Calculated properties

With AM05, we obtain for BaLaNaS3 (Cmcm) a hole mass (harmonic mean over directions) of 1.413 m_e. With PET-OMAD-S (machine-learned potential), we obtain for Zr₄Si₄Se₃S (I4mm, tetragonal) a volume of 17.6 Å³ per atom.